At the r2SCAN+U level, Ca1 F5 W1 (10-2) [C2/c, #15] (F termination above CaWF3, from the bulk band edges) shows a VBM depth below vacuum of 5.09 eV.
According to r2SCAN meta-GGA, Ag2 Ca3 Sr2 (100) [C2/m, #12] (Ca termination above Ca and SrAg and, on the other side, Ca termination above SrAg) has an averaged surface energy E_surf of 0.50 J/m² and a tensile surface stress averaged over both faces and all in-plane directions of 0.4 N/m.
According to r2SCAN with HSE06 band edges, Ba replacing Rb in hexagonal rubidium magnesium fluoride [P6_3/mmc, #194] (site 2b at 0 0 0.25, in the growth that favours it most) (remark: further charges may be stable) has a defect formation energy at mid-gap of -2.32 eV.
According to r2SCAN meta-GGA, Al3 Hf5 N1 (0001) [P6_3/mcm, #193] (2 Hf (out of Hf2N) termination above Hf3Al3 and, on the other side, N (out of Hf2N) termination above Hf3Al3) has an averaged surface energy E_surf of 2.11 J/m² and a tensile surface stress averaged over both faces and all in-plane directions of 0.8 N/m.
According to r2SCAN with HSE06 band edges, H at an interstitial site in scheelite-type potassium periodate has a no. of unpaired electrons for defect charge +1 of 0.00, a no. of unpaired electrons for defect charge 0 of 1 and a no. of unpaired electrons for defect charge -1 of 0.00.
At the r2SCAN meta-GGA level, the (11-20) surface of Sm2Mn12P7 [P-6] (ending in Mn over SmP (out of Sm2P) and Mn) shows an electron work function of 3.16 eV.
According to HSE06 hybrid DFT, a random mixed crystal of PbSe0.244S0.756 [Fm-3m, #225] has a calculated VBM–CBM gap of 0.79 eV.
At the PBE0 level, Ga on In's site next to a vacancy of In in bixbyite In2O3 [Ia-3] (remark: the host may rearrange around Ga_In–v_In(+1)) shows a (+/0) charge transition level above the VBM of 1.21 eV.